Computed values

free-standing (100) slab of nonpolar orthorhombic (Pbcn) ZrO$_2$ with 6 cation layers, indexed on a 5.0 × 5.6 × 5.2 Å cell, with 1 × (O replaced by NH) on each face per 29 Å² cell
functional: one-shot HSE06 on r2SCAN+rVV10 orbitals and geometries
remark: not checked against measurements; the Pbcn crystal isn't quite a minimum; it may have no barrier to the lower form; only metastable
surface energy σ (mean of both faces, relative to the crystal and free NH3 and H2O at 0 K): 2.43 J/m2
E − E$_{ref}$ (ref.: bulk monoclinic P21/c with isolated NH$_3$ and H$_2$O at 0 K): 843.0 meV per cation

3C-silicon carbide in F$\bar{4}$3m, Y at the Si position ($\mathrm{Y_{Si}}$), charge +1, 2 unpaired electrons, no free-carrier scattering, 1e20 defects/cm³, 300 K, relaxation-time approximation
functional: PBEsol (partly with r2SCAN force constants) + T-matrix and Boltzmann transport
remark: the same calculation in r2SCAN missed its lab check on dopants that give free carriers; the defect's scattering is probably a little low; leaves out scattering by the defect's spin or reorientation; may not be converged in the phonon mesh; from a small supercell, whose images affect the defect strongly
cut-off frequency below which phonon modes account for 50% of the lattice heat conduction: 5.2 THz
Λ$_{ph}$ at 50% cumulative κ$_{ph}$: 130 nm

cubic yttrium oxide in Ia$\bar{3}$, O–Ge defect pair ($\mathrm{O_{i}}$–$\mathrm{Ge_{Y}}$), charge 0, spin 1/2, on the Y site with 6 O at a mean 2.28 Å, about C1 symmetry, nucleus: O with 3 Y at 2.17 to 2.44 Å and 1 O at 2.19 Å, part of the defect and with the most spin
functional: r2SCAN on HSE06 geometries
remark: this charge is never the stable one
¹⁷O quadrupolar coupling constant C$_Q$: -11.6 MHz
spin density integrated over the atom's Voronoi cell: 0.720 electrons

TiSi in Pnma, Mg on Ti's site
functional: RPBE on r2SCAN geometries
remark: not checked against measurements
dissolution energy of Mg with elemental bulk Mg and Ti as reference states: 2.26 eV

Si$_3$H$_8$(a) → SiH$_3$SiHSiH$_3$(a) + H(a) on Si-terminated Mo$_3$Si(110) predosed to a coverage of 14.8 F atoms/nm², 1.35 nm² cell
functional: harmonic transition-state theory on RPBE//rev-vdW-DF2
remark: the surface itself rearranges; counts from the reactant's rearranged layer; may include a further rebuilding of the surface
log10 of the reactive sticking probability at 300 °C, assuming no blocking by the layer: -28.3

near-interfacial V_O defect with one H atom added, a-HfO$_2$ on a-SiO$_2$, 2.7 Å into the amorphous HfO2 from interface 1
functional: r²SCAN
remark: one site in one model; includes a wider rearrangement of the stack; a lower structure may be missing; the passivant doesn't stay bonded at the defect; a nearby site is lower; a lower state of another sort isn't counted; not checked against measurements
binding energy of H relative to a free H atom (positive if bound), Fermi level at the VBM of amorphous HfO$_2$: 4.19 eV

one N2 molecule on free-standing monolayer 1H-MoS2 with two S vacancies, one in each face and as close as they can be, in its physisorption well
functional: HSE06-D3(BJ) on r2SCAN+rVV10 geometries
remark: the molecule can also react with the sheet
computed Γ-point band gap (79-atom sheet supercell): 1.69 eV

RuSi in Pm-3m, Mn migration by the vacancy mechanism, on Si's site, paired with a vacancy of Si, rich limits set by the pure elements or spontaneous vacancies, ignoring other compounds
functional: RPBE on r2SCAN geometries
remark: the same calculation in r2SCAN missed its lab check; may not be converged with the cell's size; diffusion in real samples may be far faster
Q with thermal equilibrium vacancies (Ru-rich limit): 2.94 eV
Q with thermal equilibrium vacancies (Si-rich limit): 3.41 eV

Si(100)-(2×1), with one Cl on each dimer atom, etch step (*Ge)SiCl3 + *Si-Cl → *Ge-*Si + SiCl4(g), where the two that stay were already bonded before the step (SiCl4 leaving, with a neighbour's Cl; once the site has reacted with 2 Cl2; Ge in place of two of the site's Si neighbours), 1.18 nm² cell
functional: r2SCAN+rVV10
remark: not checked against measurements; includes the strain of a crowded layer
ΔE$_{rxn}$ before desorption of the products: -0.80 eV

α-cristobalite SiO$_2$(101) surface with 4.9 single silanol groups per nm², band of the bend of OH bonded to Si (mixed with the Si-O stretch of OH bonded to Si; motion of the slab's own bonds; the higher in wavenumber of 2 such; 2 modes per cell) at the reacting site after the step Y-O-H* + HfCl4 → Y-O-HfCl3* + HCl (earlier: YCp3 binds at O-H and loses Cp as CpH, then H2O replaces the grafted group's Cp with OH, releasing CpH (twice)), 1.6 nm² cell
functional: rev-vdW-DF2
remark: not checked against measurements; one OH had gained or lost an atom beforehand, which the equation doesn't show; the product may have lower forms
integrated IR absorption intensity per cell, polarised along the surface normal: 23 km/mol

gas-phase ligand-exchange reaction SiHCl$_2$CH$_3$ + Al(CH$_3$)$_3$ → SiCl$_2$(CH$_3$)$_2$ + AlH(CH$_3$)$_2$
functional: transition-state theory with Eckart tunneling on ωB97M-V//ωB97X-D3(BJ)
remark: not checked against measurements
log10(k$_∞$/k$_{coll}$) at 100 °C: -18.7
log10(k$_∞$/k$_{coll}$) at 200 °C: -16.1
log10(k$_∞$/k$_{coll}$) at 300 °C: -14.4
log10(k$_∞$/k$_{coll}$) at 400 °C: -13.2

diamond (Fd-3m) with Sn on 3.12% of the C sites (5.5×10²¹ cm⁻³), periodic array of neutral dopants, at the undoped r2SCAN lattice, no spin-orbit coupling
functional: r²SCAN
remark: not checked against measurements
electron–dopant coupling strength (RMS matrix element × cell volume, Δk = 1.25 Å⁻¹, 0.34 eV from the CB edge): 36 eV Å³

loss of one F atom from adsorbed SiHF$_3$ to the surface, forming SiHF$_2$* and F*, on Si-terminated Mo$_5$Si$_3$(110)
functional: harmonic transition-state theory on optB88-vdW//rev-vdW-DF2
remark: the same calculation in rev-vdW-DF2 missed its lab check on barriers
decadic logarithm of the forward rate coefficient in s⁻¹ at 200 °C: 1.7
decadic logarithm of the forward rate coefficient in s⁻¹ at 300 °C: 3.4
decadic logarithm of the forward rate coefficient in s⁻¹ at 400 °C: 4.6
base-10 logarithm of the per-site reverse rate constant in s⁻¹ at 300 °C and unit coverages: -1.8
log10 of the reactive sticking probability at 300 °C: -9.4

amorphous InGaZnO$_4$ generated with a cooling rate of 3 K/ps, O atom (of a hydroxyl; neighbours Ga at 1.91 Å (which has 4 O), Ga at 1.93 Å (4 O); H at 0.980 Å; 0.98 Å from the defect) at interstitial H (charge -1; as a hydroxyl; nearest metals Ga at 2.4 Å, Ga at 2.4 Å, Zn at 2.6 Å, Ga at 3.2 Å and Ga at 3.3 Å)
functional: LAK ΔSCF on r2SCAN geometries
remark: a learned potential made the glass; it may ionize in a larger cell; metals trap two of the electrons, and in HSE06 such forms are almost never as stable as charge +1; without the cell's charged background, about 0.2 eV higher per unit of positive charge
O 1s binding energy relative to the average for oxygen in the defect-free film: 2.10 eV

amorphous Ga-Zn-O with Ga:Zn = 1:1, O atom (bonded to 2 Ga and 2 Zn; 3.44 Å from the defect) at an O vacancy (charge +2; the missing O was bonded to 1 Ga and 3 Zn; nearest metals Ga at 2.1 Å, Zn at 2.7 Å, Zn at 2.8 Å, Zn at 2.9 Å and Ga at 3.2 Å)
functional: HSE06 on r2SCAN geometries
remark: such values missed their lab check; a learned potential made the glass; includes a lasting rearrangement of the glass
¹⁷O QCC (C_Q): -1.23 MHz

bilayer of GaSe-type Ga2SSe (S-Ga-Ga-Se from the bottom) on ZrS2 in AbC BaaB stacking, sites lettered from the bottom, anions in capitals, strained to a common lattice
functional: rev-vdW-DF2
remark: not checked against measurements
potential step ΔV (upper minus lower vacuum): 231.3 mV
interlayer shear frequency ω$_S$ in the rigid-layer model: 14.1 cm-1
rigid-layer compressional mode frequency: 32.5 cm-1